Relaxed structures from a DFT study of these cases:
- a 2-atom Bi cluster on Ru(0001), with a full layer of H in fcc hollows
- a single Bi adatom on Ru(0001), with a full layer of H in fcc hollows
- a 3-atom Bi cluster on Ru(0001), with a full layer of H in fcc hollows
- a 4-atom Bi cluster on Ru(0001), with a full layer of H in fcc hollows
- a 5-atom Bi cluster on Ru(0001), with a full layer of H in fcc hollows
- a 6-atom Bi cluster on Ru(0001), with a full layer of H in fcc hollows

They can include metastable forms and reference structures, such as a clean host or a free molecule. Learned potentials proposed many of the starting structures, and made any amorphous part.

A slab (Bi4H16Ru64), relaxed in RPBE with the first 32 atoms held:
84
Lattice="10.788 0 0 -5.394 9.3427 0 0 0 25.9" pbc="T T F"
Ru -0.002 1.559 2
Ru 2.695 1.559 2
Ru 5.392 1.559 2
Ru 8.089 1.559 2
Ru -1.35 3.894 2
Ru 1.347 3.894 2
Ru 4.044 3.894 2
Ru 6.741 3.894 2
Ru -2.699 6.23 2
Ru -0.002 6.23 2
Ru 2.695 6.23 2
Ru 5.392 6.23 2
Ru -4.047 8.566 2
Ru -1.35 8.566 2
Ru 1.347 8.566 2
Ru 4.044 8.566 2
Ru 1.347 0.78 4.126
Ru 4.044 0.78 4.126
Ru 6.741 0.78 4.126
Ru 9.438 0.78 4.126
Ru -0.002 3.116 4.126
Ru 2.695 3.116 4.126
Ru 5.392 3.116 4.126
Ru 8.089 3.116 4.126
Ru -1.35 5.452 4.126
Ru 1.347 5.452 4.126
Ru 4.044 5.452 4.126
Ru 6.741 5.452 4.126
Ru -2.699 7.787 4.126
Ru -0.002 7.787 4.126
Ru 2.695 7.787 4.126
Ru 5.392 7.787 4.126
Ru -0.004 1.558 6.273
Ru 2.697 1.559 6.277
Ru 5.391 1.559 6.277
Ru 8.092 1.558 6.273
Ru -1.35 3.886 6.265
Ru 1.343 3.897 6.28
Ru 4.044 3.893 6.277
Ru 6.744 3.897 6.28
Ru -2.706 6.234 6.266
Ru 0.006 6.234 6.266
Ru 2.694 6.233 6.273
Ru 5.393 6.233 6.273
Ru -4.049 8.564 6.273
Ru -1.35 8.562 6.28
Ru 1.348 8.564 6.273
Ru 4.044 8.566 6.277
H -2.561 4.753 7.705
H -0.139 4.753 7.705
H -1.35 6.85 7.705
Ru 1.343 0.778 8.408
Ru 4.044 0.81 8.421
Ru 6.745 0.778 8.408
Ru 9.438 0.765 8.42
Ru 2.721 3.101 8.421
Ru 5.367 3.101 8.421
Ru 4.044 5.456 8.408
Ru 2.709 7.795 8.42
Ru 5.379 7.795 8.42
Ru 0.011 3.067 8.521
Ru 8.077 3.067 8.521
Ru 1.395 5.465 8.521
Ru 6.693 5.465 8.521
Ru -2.735 7.822 8.521
Ru 0.034 7.822 8.521
Ru -1.35 5.452 9.035
H 8.092 0 9.481
H 10.784 0 9.481
H 2.655 0.053 9.496
H 5.432 0.053 9.496
H 1.371 2.277 9.496
H 4.044 2.337 9.509
H 6.716 2.277 9.496
H 9.438 2.272 9.522
H 2.76 4.682 9.496
H 5.328 4.682 9.496
H 1.404 7.041 9.522
H 4.044 7.012 9.481
H 6.684 7.041 9.522
Bi 0.443 4.416 10.99
Bi 7.645 4.417 10.99
Bi -1.35 7.522 10.99
Bi -1.349 5.451 13.327

A slab (Bi4H16Ru64), relaxed in PBEsol with the first 32 atoms held:
84
Lattice="10.788 0 0 -5.394 9.3427 0 0 0 25.9" pbc="T T F"
Ru -0.002 1.559 2
Ru 2.695 1.559 2
Ru 5.392 1.559 2
Ru 8.089 1.559 2
Ru -1.35 3.894 2
Ru 1.347 3.894 2
Ru 4.044 3.894 2
Ru 6.741 3.894 2
Ru -2.699 6.23 2
Ru -0.002 6.23 2
Ru 2.695 6.23 2
Ru 5.392 6.23 2
Ru -4.047 8.566 2
Ru -1.35 8.566 2
Ru 1.347 8.566 2
Ru 4.044 8.566 2
Ru 1.347 0.78 4.126
Ru 4.044 0.78 4.126
Ru 6.741 0.78 4.126
Ru 9.438 0.78 4.126
Ru -0.002 3.116 4.126
Ru 2.695 3.116 4.126
Ru 5.392 3.116 4.126
Ru 8.089 3.116 4.126
Ru -1.35 5.452 4.126
Ru 1.347 5.452 4.126
Ru 4.044 5.452 4.126
Ru 6.741 5.452 4.126
Ru -2.699 7.787 4.126
Ru -0.002 7.787 4.126
Ru 2.695 7.787 4.126
Ru 5.392 7.787 4.126
Ru -0.004 1.555 6.215
Ru 2.698 1.56 6.223
Ru 5.39 1.56 6.223
Ru 8.092 1.555 6.215
Ru -1.35 3.882 6.224
Ru 1.349 3.893 6.226
Ru 4.044 3.891 6.223
Ru 6.739 3.893 6.225
Ru -2.709 6.236 6.224
Ru 0.009 6.236 6.224
Ru 2.697 6.234 6.216
Ru 5.391 6.234 6.216
Ru -4.052 8.565 6.216
Ru -1.35 8.568 6.226
Ru 1.352 8.565 6.215
Ru 4.044 8.566 6.22
H -2.602 4.729 7.565
H -0.098 4.729 7.565
H -1.35 6.897 7.565
Ru 1.343 0.778 8.303
Ru 4.044 0.813 8.326
Ru 6.745 0.778 8.304
Ru 9.438 0.763 8.316
Ru 2.724 3.099 8.326
Ru 5.364 3.099 8.326
Ru 4.044 5.456 8.303
Ru 2.71 7.796 8.316
Ru 5.378 7.796 8.316
Ru 0.011 3.049 8.401
Ru 8.077 3.05 8.4
Ru 1.411 5.474 8.401
Ru 6.677 5.474 8.401
Ru -2.75 7.831 8.401
Ru 0.05 7.831 8.4
Ru -1.35 5.451 8.777
H 8.092 0 9.359
H 10.784 0 9.359
H 2.657 0.061 9.374
H 5.431 0.061 9.374
H 1.379 2.274 9.374
H 4.044 2.337 9.398
H 6.709 2.274 9.374
H 9.438 2.273 9.399
H 2.766 4.677 9.374
H 5.322 4.677 9.374
H 1.402 7.041 9.399
H 4.044 7.011 9.359
H 6.685 7.041 9.399
Bi 0.415 4.433 10.755
Bi 7.673 4.431 10.755
Bi -1.349 7.489 10.755
Bi -1.35 5.452 13.025

A slab (Bi5H16Ru64), relaxed in r2SCAN+rVV10 with the first 32 atoms held:
85
Lattice="10.788 0 0 -5.394 9.3427 0 0 0 25.9" pbc="T T F"
Ru -0.002 1.559 2
Ru 2.695 1.559 2
Ru 5.392 1.559 2
Ru 8.089 1.559 2
Ru -1.35 3.894 2
Ru 1.347 3.894 2
Ru 4.044 3.894 2
Ru 6.741 3.894 2
Ru -2.699 6.23 2
Ru -0.002 6.23 2
Ru 2.695 6.23 2
Ru 5.392 6.23 2
Ru -4.047 8.566 2
Ru -1.35 8.566 2
Ru 1.347 8.566 2
Ru 4.044 8.566 2
Ru 1.347 0.78 4.126
Ru 4.044 0.78 4.126
Ru 6.741 0.78 4.126
Ru 9.438 0.78 4.126
Ru -0.002 3.116 4.126
Ru 2.695 3.116 4.126
Ru 5.392 3.116 4.126
Ru 8.089 3.116 4.126
Ru -1.35 5.452 4.126
Ru 1.347 5.452 4.126
Ru 4.044 5.452 4.126
Ru 6.741 5.452 4.126
Ru -2.699 7.787 4.126
Ru -0.002 7.787 4.126
Ru 2.695 7.787 4.126
Ru 5.392 7.787 4.126
Ru 0.009 1.562 6.222
Ru 2.697 1.565 6.233
Ru 5.384 1.559 6.213
Ru 8.09 1.563 6.233
Ru -1.349 3.887 6.234
Ru 1.338 3.877 6.245
Ru 4.051 3.875 6.236
Ru 6.744 3.89 6.234
Ru -2.699 6.232 6.173
Ru 0 6.239 6.244
Ru 2.696 6.222 6.25
Ru 5.392 6.236 6.24
Ru -4.045 8.569 6.191
Ru -1.352 8.572 6.201
Ru 1.328 8.572 6.235
Ru 4.062 8.569 6.238
H 2.681 4.627 7.543
H 2.695 9.245 7.533
H 1.437 7.057 7.561
H 3.961 7.051 7.565
Ru 1.343 0.732 8.298
Ru 4.051 0.778 8.333
Ru 5.401 3.103 8.335
Ru 8.092 3.14 8.343
Ru -1.417 5.467 8.295
Ru 6.816 5.477 8.296
Ru -2.705 7.771 8.293
Ru 6.714 0.818 8.418
Ru 9.462 0.816 8.412
Ru -0.015 3.11 8.38
Ru -0.06 7.795 8.417
Ru 5.452 7.786 8.432
Ru 2.708 3.053 8.548
Ru 1.297 5.436 8.494
Ru 4.096 5.423 8.484
Ru 2.698 7.808 8.791
H -0.221 4.709 9.298
H 5.611 4.697 9.271
H -2.669 9.277 9.341
H 0.063 0.035 9.408
H 5.315 0.07 9.421
H 1.298 2.122 9.362
H -1.312 2.376 9.399
H 6.696 2.381 9.385
H 8.088 4.662 9.411
H -1.439 7.048 9.386
H -3.965 7.05 9.403
H 3.513 1.768 9.606
Bi 8.094 0.529 10.736
Bi 4.269 3.703 10.839
Bi 4.415 6.987 10.812
Bi 0.958 7.053 10.817
Bi 1.182 3.839 10.898

A slab (Bi5H16Ru64), relaxed in r2SCAN+rVV10 with the first 32 atoms held:
85
Lattice="10.788 0 0 -5.394 9.3427 0 0 0 25.9" pbc="T T F"
Ru -0.002 1.559 2
Ru 2.695 1.559 2
Ru 5.392 1.559 2
Ru 8.089 1.559 2
Ru -1.35 3.894 2
Ru 1.347 3.894 2
Ru 4.044 3.894 2
Ru 6.741 3.894 2
Ru -2.699 6.23 2
Ru -0.002 6.23 2
Ru 2.695 6.23 2
Ru 5.392 6.23 2
Ru -4.047 8.566 2
Ru -1.35 8.566 2
Ru 1.347 8.566 2
Ru 4.044 8.566 2
Ru 1.347 0.78 4.126
Ru 4.044 0.78 4.126
Ru 6.741 0.78 4.126
Ru 9.438 0.78 4.126
Ru -0.002 3.116 4.126
Ru 2.695 3.116 4.126
Ru 5.392 3.116 4.126
Ru 8.089 3.116 4.126
Ru -1.35 5.452 4.126
Ru 1.347 5.452 4.126
Ru 4.044 5.452 4.126
Ru 6.741 5.452 4.126
Ru -2.699 7.787 4.126
Ru -0.002 7.787 4.126
Ru 2.695 7.787 4.126
Ru 5.392 7.787 4.126
Ru -0.001 1.541 6.239
Ru 2.688 1.561 6.227
Ru 5.393 1.567 6.201
Ru 8.086 1.551 6.214
Ru -1.353 3.867 6.236
Ru 1.359 3.895 6.234
Ru 4.041 3.888 6.199
Ru 6.734 3.898 6.209
Ru -2.726 6.244 6.225
Ru 0.03 6.248 6.23
Ru 2.699 6.242 6.219
Ru 5.391 6.242 6.229
Ru -4.055 8.574 6.235
Ru -1.355 8.57 6.232
Ru 1.355 8.568 6.216
Ru 4.041 8.575 6.244
H -2.63 4.707 7.484
H -0.08 4.728 7.497
H -1.332 6.927 7.506
Ru 4.09 0.813 8.306
Ru 6.685 0.794 8.302
Ru 2.71 3.104 8.35
Ru 5.378 3.074 8.311
Ru 4.033 5.459 8.335
Ru 9.435 0.832 8.407
Ru 0.025 3.076 8.373
Ru 8.044 3.089 8.425
Ru 1.393 5.439 8.399
Ru 6.714 5.419 8.405
Ru -2.688 7.806 8.399
Ru 0.013 7.827 8.435
Ru 2.698 7.762 8.406
Ru 5.369 7.754 8.413
Ru 1.334 0.821 8.456
Ru -1.352 5.449 8.693
H 2.74 0.047 9.323
H 5.319 4.641 9.34
H 4.21 8.706 9.342
H 2.504 9.341 9.347
H 5.473 0.033 9.42
H 6.681 2.283 9.386
H 4.054 2.423 9.395
H 2.787 4.619 9.383
H 6.68 6.928 9.378
H 1.363 7.076 9.414
H -4.438 8.757 9.448
H 2.052 2.026 9.556
H 8.777 2.034 9.574
Bi 7.765 4.499 10.74
Bi 4.004 6.811 10.657
Bi -1.385 7.411 10.736
Bi -0.029 1.373 10.75
Bi 0.363 4.565 10.76

A slab (Bi5H16Ru64), relaxed in r2SCAN+rVV10 with the first 32 atoms held:
85
Lattice="10.788 0 0 -5.394 9.3427 0 0 0 25.9" pbc="T T F"
Ru -0.002 1.559 2
Ru 2.695 1.559 2
Ru 5.392 1.559 2
Ru 8.089 1.559 2
Ru -1.35 3.894 2
Ru 1.347 3.894 2
Ru 4.044 3.894 2
Ru 6.741 3.894 2
Ru -2.699 6.23 2
Ru -0.002 6.23 2
Ru 2.695 6.23 2
Ru 5.392 6.23 2
Ru -4.047 8.566 2
Ru -1.35 8.566 2
Ru 1.347 8.566 2
Ru 4.044 8.566 2
Ru 1.347 0.78 4.126
Ru 4.044 0.78 4.126
Ru 6.741 0.78 4.126
Ru 9.438 0.78 4.126
Ru -0.002 3.116 4.126
Ru 2.695 3.116 4.126
Ru 5.392 3.116 4.126
Ru 8.089 3.116 4.126
Ru -1.35 5.452 4.126
Ru 1.347 5.452 4.126
Ru 4.044 5.452 4.126
Ru 6.741 5.452 4.126
Ru -2.699 7.787 4.126
Ru -0.002 7.787 4.126
Ru 2.695 7.787 4.126
Ru 5.392 7.787 4.126
Ru 2.695 1.543 6.205
Ru 0.007 1.561 6.229
Ru 5.384 1.561 6.229
Ru 8.09 1.557 6.226
Ru -1.344 3.891 6.234
Ru 1.329 3.885 6.224
Ru 4.062 3.885 6.224
Ru 6.735 3.891 6.234
Ru -2.699 6.223 6.225
Ru -0.003 6.236 6.233
Ru 5.394 6.236 6.233
Ru 2.695 6.25 6.234
Ru -4.052 8.57 6.215
Ru -1.345 8.57 6.215
Ru 1.345 8.557 6.223
Ru 4.046 8.557 6.223
H 2.695 4.733 7.471
H 1.501 7.066 7.701
H 3.889 7.065 7.702
H 2.694 9.149 7.656
Ru 1.366 0.772 8.325
Ru 4.025 0.771 8.326
Ru -0.028 3.097 8.328
Ru 5.419 3.096 8.328
Ru 8.09 3.152 8.325
Ru -1.381 5.431 8.326
Ru 6.772 5.431 8.326
Ru -2.698 7.79 8.303
Ru 6.707 0.811 8.412
Ru 9.473 0.811 8.412
Ru 2.695 3.067 8.375
Ru -0.055 7.809 8.403
Ru 5.446 7.808 8.402
Ru 1.309 5.399 8.534
Ru 4.083 5.399 8.534
Ru 2.696 7.808 8.975
H 2.696 0.002 9.383
H 0.07 0.061 9.393
H 5.321 0.061 9.393
H 1.348 2.274 9.369
H 4.042 2.273 9.369
H -1.306 2.38 9.388
H 6.697 2.381 9.387
H -0.08 4.616 9.399
H 5.471 4.616 9.399
H -2.698 4.68 9.406
H -3.958 7.02 9.355
H -1.439 7.019 9.355
Bi 2.696 4.331 10.748
Bi 8.089 0.592 10.823
Bi 0.767 6.931 10.891
Bi 4.623 6.932 10.891
Bi 2.695 7.875 13.082

A slab (Bi5H16Ru64), relaxed in RPBE with the first 32 atoms held:
85
Lattice="10.788 0 0 -5.394 9.3427 0 0 0 25.9" pbc="T T F"
Ru -0.002 1.559 2
Ru 2.695 1.559 2
Ru 5.392 1.559 2
Ru 8.089 1.559 2
Ru -1.35 3.894 2
Ru 1.347 3.894 2
Ru 4.044 3.894 2
Ru 6.741 3.894 2
Ru -2.699 6.23 2
Ru -0.002 6.23 2
Ru 2.695 6.23 2
Ru 5.392 6.23 2
Ru -4.047 8.566 2
Ru -1.35 8.566 2
Ru 1.347 8.566 2
Ru 4.044 8.566 2
Ru 1.347 0.78 4.126
Ru 4.044 0.78 4.126
Ru 6.741 0.78 4.126
Ru 9.438 0.78 4.126
Ru -0.002 3.116 4.126
Ru 2.695 3.116 4.126
Ru 5.392 3.116 4.126
Ru 8.089 3.116 4.126
Ru -1.35 5.452 4.126
Ru 1.347 5.452 4.126
Ru 4.044 5.452 4.126
Ru 6.741 5.452 4.126
Ru -2.699 7.787 4.126
Ru -0.002 7.787 4.126
Ru 2.695 7.787 4.126
Ru 5.392 7.787 4.126
Ru -2.699 6.229 6.215
Ru -4.046 8.569 6.24
Ru 0.009 1.564 6.27
Ru 2.697 1.568 6.278
Ru 5.383 1.561 6.261
Ru 8.09 1.557 6.281
Ru -1.347 3.887 6.282
Ru 1.34 3.88 6.292
Ru 4.048 3.878 6.286
Ru 6.742 3.89 6.282
Ru 0.003 6.24 6.289
Ru 2.697 6.224 6.29
Ru 5.389 6.239 6.286
Ru -1.35 8.573 6.252
Ru 1.335 8.571 6.278
Ru 4.057 8.569 6.283
H 2.677 4.609 7.622
H 2.695 9.218 7.635
H 1.444 7.062 7.651
H 3.951 7.064 7.657
Ru 1.34 0.743 8.384
Ru 4.05 0.776 8.414
Ru 5.402 3.109 8.427
Ru 8.092 3.135 8.43
Ru -1.404 5.463 8.381
Ru 6.802 5.472 8.383
Ru -2.704 7.773 8.381
Ru 6.717 0.814 8.521
Ru 9.457 0.812 8.518
Ru -0.017 3.114 8.471
Ru -0.056 7.793 8.522
Ru 5.446 7.786 8.539
Ru 1.301 5.436 8.586
Ru 4.091 5.427 8.573
Ru 2.71 3.056 8.724
Ru 2.695 7.798 8.976
H -0.232 4.702 9.441
H 5.623 4.687 9.412
H -2.674 9.271 9.443
H 0.06 0.033 9.525
H 5.319 0.065 9.533
H 1.304 2.124 9.504
H -1.317 2.376 9.518
H 6.696 2.379 9.503
H 8.09 4.668 9.497
H -3.96 7.042 9.512
H -1.443 7.038 9.495
H 3.502 1.79 9.726
Bi 8.082 0.561 10.912
Bi 4.449 6.994 11.002
Bi 0.922 7.061 11.011
Bi 4.28 3.722 11.054
Bi 1.18 3.851 11.124

A slab (Bi5H16Ru64), relaxed in PBEsol with the first 32 atoms held:
85
Lattice="10.788 0 0 -5.394 9.3427 0 0 0 25.9" pbc="T T F"
Ru -0.002 1.559 2
Ru 2.695 1.559 2
Ru 5.392 1.559 2
Ru 8.089 1.559 2
Ru -1.35 3.894 2
Ru 1.347 3.894 2
Ru 4.044 3.894 2
Ru 6.741 3.894 2
Ru -2.699 6.23 2
Ru -0.002 6.23 2
Ru 2.695 6.23 2
Ru 5.392 6.23 2
Ru -4.047 8.566 2
Ru -1.35 8.566 2
Ru 1.347 8.566 2
Ru 4.044 8.566 2
Ru 1.347 0.78 4.126
Ru 4.044 0.78 4.126
Ru 6.741 0.78 4.126
Ru 9.438 0.78 4.126
Ru -0.002 3.116 4.126
Ru 2.695 3.116 4.126
Ru 5.392 3.116 4.126
Ru 8.089 3.116 4.126
Ru -1.35 5.452 4.126
Ru 1.347 5.452 4.126
Ru 4.044 5.452 4.126
Ru 6.741 5.452 4.126
Ru -2.699 7.787 4.126
Ru -0.002 7.787 4.126
Ru 2.695 7.787 4.126
Ru 5.392 7.787 4.126
Ru 0.01 1.564 6.216
Ru 2.697 1.563 6.227
Ru 5.385 1.562 6.207
Ru 8.09 1.565 6.226
Ru -1.35 3.887 6.226
Ru 1.335 3.877 6.239
Ru 4.053 3.874 6.231
Ru 6.745 3.89 6.225
Ru -2.699 6.231 6.171
Ru -0.003 6.237 6.234
Ru 2.696 6.221 6.244
Ru 5.394 6.233 6.232
Ru -4.044 8.569 6.188
Ru -1.353 8.574 6.199
Ru 1.327 8.574 6.229
Ru 4.064 8.57 6.232
H 2.683 4.636 7.509
H 1.421 7.047 7.525
H 3.973 7.042 7.53
H 2.696 9.262 7.497
Ru 1.344 0.73 8.289
Ru 4.053 0.775 8.319
Ru 5.407 3.104 8.324
Ru 8.092 3.134 8.335
Ru -1.413 5.466 8.29
Ru 6.812 5.475 8.291
Ru -2.706 7.774 8.28
Ru 6.709 0.819 8.4
Ru 9.468 0.816 8.397
Ru -0.02 3.112 8.37
Ru -0.066 7.797 8.399
Ru 5.456 7.786 8.412
Ru 2.706 3.052 8.518
Ru 1.294 5.433 8.48
Ru 4.099 5.418 8.47
Ru 2.698 7.807 8.72
H 1.275 2.135 9.35
H -0.23 4.712 9.314
H 5.619 4.697 9.287
H -2.669 9.283 9.334
H 0.055 0.027 9.402
H 5.323 0.058 9.416
H -1.324 2.377 9.4
H 6.706 2.383 9.386
H 8.09 4.666 9.39
H -3.969 7.031 9.395
H -1.436 7.031 9.378
H 3.445 1.765 9.589
Bi 8.095 0.501 10.712
Bi 4.264 3.69 10.809
Bi 4.383 6.982 10.783
Bi 0.987 7.06 10.789
Bi 1.196 3.857 10.876

A slab (Bi5H16Ru64), relaxed in RPBE with the first 32 atoms held:
85
Lattice="10.788 0 0 -5.394 9.3427 0 0 0 25.9" pbc="T T F"
Ru -0.002 1.559 2
Ru 2.695 1.559 2
Ru 5.392 1.559 2
Ru 8.089 1.559 2
Ru -1.35 3.894 2
Ru 1.347 3.894 2
Ru 4.044 3.894 2
Ru 6.741 3.894 2
Ru -2.699 6.23 2
Ru -0.002 6.23 2
Ru 2.695 6.23 2
Ru 5.392 6.23 2
Ru -4.047 8.566 2
Ru -1.35 8.566 2
Ru 1.347 8.566 2
Ru 4.044 8.566 2
Ru 1.347 0.78 4.126
Ru 4.044 0.78 4.126
Ru 6.741 0.78 4.126
Ru 9.438 0.78 4.126
Ru -0.002 3.116 4.126
Ru 2.695 3.116 4.126
Ru 5.392 3.116 4.126
Ru 8.089 3.116 4.126
Ru -1.35 5.452 4.126
Ru 1.347 5.452 4.126
Ru 4.044 5.452 4.126
Ru 6.741 5.452 4.126
Ru -2.699 7.787 4.126
Ru -0.002 7.787 4.126
Ru 2.695 7.787 4.126
Ru 5.392 7.787 4.126
Ru 2.695 1.545 6.252
Ru 0.004 1.56 6.279
Ru 5.387 1.56 6.279
Ru 8.089 1.553 6.273
Ru -1.344 3.891 6.284
Ru 1.331 3.887 6.273
Ru 4.06 3.887 6.273
Ru 6.735 3.891 6.284
Ru -2.699 6.224 6.273
Ru 0 6.237 6.282
Ru 2.695 6.249 6.272
Ru 5.391 6.237 6.282
Ru -4.054 8.568 6.267
Ru -1.343 8.568 6.267
Ru 1.345 8.558 6.26
Ru 4.046 8.558 6.26
H 2.695 4.742 7.556
H 1.523 7.082 7.804
H 3.867 7.082 7.804
H 2.695 9.121 7.753
Ru 1.361 0.771 8.416
Ru 4.03 0.771 8.416
Ru -0.024 3.097 8.422
Ru 5.415 3.097 8.422
Ru 8.089 3.144 8.417
Ru -1.374 5.436 8.418
Ru 6.764 5.436 8.418
Ru -2.699 7.787 8.398
Ru 6.717 0.802 8.509
Ru 9.461 0.802 8.509
Ru 2.695 3.068 8.479
Ru -0.041 7.8 8.507
Ru 5.431 7.8 8.507
Ru 1.309 5.413 8.632
Ru 4.082 5.413 8.633
Ru 2.695 7.812 9.194
H 2.695 0 9.483
H 0.07 0.059 9.51
H 5.321 0.059 9.51
H 1.346 2.271 9.487
H 4.045 2.271 9.487
H -1.311 2.377 9.502
H 6.701 2.377 9.502
H -0.079 4.627 9.521
H 5.47 4.627 9.521
H -2.699 4.677 9.502
H -3.97 7.018 9.479
H -1.427 7.018 9.479
Bi 2.696 4.329 10.913
Bi 8.089 0.624 11.028
Bi 0.777 6.958 11.115
Bi 4.614 6.958 11.115
Bi 2.696 7.947 13.401

A slab (Bi5H16Ru64), relaxed in PBEsol with the first 32 atoms held:
85
Lattice="10.788 0 0 -5.394 9.3427 0 0 0 25.9" pbc="T T F"
Ru -0.002 1.559 2
Ru 2.695 1.559 2
Ru 5.392 1.559 2
Ru 8.089 1.559 2
Ru -1.35 3.894 2
Ru 1.347 3.894 2
Ru 4.044 3.894 2
Ru 6.741 3.894 2
Ru -2.699 6.23 2
Ru -0.002 6.23 2
Ru 2.695 6.23 2
Ru 5.392 6.23 2
Ru -4.047 8.566 2
Ru -1.35 8.566 2
Ru 1.347 8.566 2
Ru 4.044 8.566 2
Ru 1.347 0.78 4.126
Ru 4.044 0.78 4.126
Ru 6.741 0.78 4.126
Ru 9.438 0.78 4.126
Ru -0.002 3.116 4.126
Ru 2.695 3.116 4.126
Ru 5.392 3.116 4.126
Ru 8.089 3.116 4.126
Ru -1.35 5.452 4.126
Ru 1.347 5.452 4.126
Ru 4.044 5.452 4.126
Ru 6.741 5.452 4.126
Ru -2.699 7.787 4.126
Ru -0.002 7.787 4.126
Ru 2.695 7.787 4.126
Ru 5.392 7.787 4.126
Ru 2.695 1.542 6.198
Ru 0.007 1.562 6.221
Ru 5.384 1.562 6.221
Ru 8.089 1.559 6.219
Ru -1.346 3.891 6.228
Ru 1.327 3.884 6.216
Ru 4.063 3.884 6.216
Ru 6.736 3.891 6.228
Ru -2.699 6.223 6.219
Ru -0.005 6.235 6.226
Ru 2.695 6.246 6.233
Ru 5.396 6.235 6.226
Ru -4.051 8.57 6.208
Ru -1.347 8.57 6.208
Ru 1.341 8.56 6.22
Ru 4.049 8.559 6.22
H 2.695 4.723 7.448
H 1.486 7.06 7.646
H 3.905 7.06 7.646
H 2.695 9.176 7.603
Ru 1.363 0.772 8.312
Ru 4.027 0.772 8.312
Ru -0.026 3.097 8.32
Ru 5.417 3.097 8.32
Ru 8.089 3.15 8.32
Ru -1.378 5.433 8.32
Ru 6.769 5.433 8.32
Ru -2.699 7.789 8.294
Ru 6.7 0.814 8.393
Ru 9.478 0.814 8.393
Ru 2.695 3.062 8.356
Ru -0.061 7.81 8.383
Ru 5.452 7.81 8.383
Ru 1.306 5.396 8.508
Ru 4.085 5.396 8.508
Ru 2.695 7.806 8.91
H 2.695 0.002 9.364
H 0.066 0.055 9.388
H 5.325 0.055 9.388
H 1.347 2.277 9.362
H 4.043 2.277 9.362
H -1.314 2.384 9.385
H 6.705 2.384 9.385
H -0.081 4.618 9.399
H 5.472 4.618 9.399
H -2.699 4.679 9.393
H -3.961 7.014 9.356
H -1.436 7.014 9.356
Bi 2.695 4.334 10.72
Bi 8.089 0.565 10.789
Bi 0.802 6.951 10.848
Bi 4.589 6.951 10.848
Bi 2.695 7.872 13.076

A slab (Bi6H16Ru64), relaxed in r2SCAN+rVV10 with the first 32 atoms held:
86
Lattice="10.788 0 0 -5.394 9.3427 0 0 0 25.9" pbc="T T F"
Ru -0.002 1.559 2
Ru 2.695 1.559 2
Ru 5.392 1.559 2
Ru 8.089 1.559 2
Ru -1.35 3.894 2
Ru 1.347 3.894 2
Ru 4.044 3.894 2
Ru 6.741 3.894 2
Ru -2.699 6.23 2
Ru -0.002 6.23 2
Ru 2.695 6.23 2
Ru 5.392 6.23 2
Ru -4.047 8.566 2
Ru -1.35 8.566 2
Ru 1.347 8.566 2
Ru 4.044 8.566 2
Ru 1.347 0.78 4.126
Ru 4.044 0.78 4.126
Ru 6.741 0.78 4.126
Ru 9.438 0.78 4.126
Ru -0.002 3.116 4.126
Ru 2.695 3.116 4.126
Ru 5.392 3.116 4.126
Ru 8.089 3.116 4.126
Ru -1.35 5.452 4.126
Ru 1.347 5.452 4.126
Ru 4.044 5.452 4.126
Ru 6.741 5.452 4.126
Ru -2.699 7.787 4.126
Ru -0.002 7.787 4.126
Ru 2.695 7.787 4.126
Ru 5.392 7.787 4.126
Ru 0.003 1.569 6.216
Ru 2.695 1.571 6.242
Ru 5.387 1.569 6.215
Ru 8.089 1.566 6.223
Ru -1.352 3.886 6.223
Ru 1.349 3.89 6.235
Ru 4.041 3.89 6.235
Ru 6.741 3.887 6.224
Ru -2.699 6.235 6.189
Ru 0.005 6.233 6.235
Ru 5.386 6.232 6.235
Ru -4.056 8.567 6.208
Ru -1.342 8.567 6.208
Ru 1.33 8.559 6.228
Ru 4.06 8.559 6.228
Ru 2.696 6.226 6.281
H 2.696 4.737 7.612
H 1.442 6.981 7.616
H 3.947 6.981 7.616
H 2.693 9.205 7.553
Ru 1.356 0.756 8.311
Ru 4.032 0.756 8.311
Ru -0.028 3.104 8.321
Ru 5.418 3.104 8.323
Ru 8.089 3.142 8.344
Ru -1.406 5.457 8.296
Ru 6.795 5.458 8.298
Ru -2.699 7.795 8.3
Ru 6.716 0.812 8.404
Ru 9.461 0.813 8.402
Ru 2.694 3.083 8.445
Ru -0.07 7.804 8.379
Ru 5.459 7.804 8.377
Ru 1.278 5.413 8.644
Ru 4.112 5.413 8.647
Ru 2.695 7.802 8.821
H 1.313 2.19 9.34
H 4.074 2.189 9.339
H -0.22 4.676 9.337
H 5.611 4.675 9.339
H 0.046 0.044 9.387
H 2.695 0.011 9.375
H 5.343 0.045 9.389
H -1.31 2.385 9.385
H 6.698 2.385 9.386
H 8.089 4.67 9.397
H -3.967 7.019 9.367
H -1.432 7.017 9.367
Bi 8.089 0.548 10.744
Bi 0.948 7.107 10.898
Bi 4.444 7.106 10.896
Bi 1.193 3.833 11.089
Bi 4.194 3.829 11.089
Bi 2.697 5.71 13.155
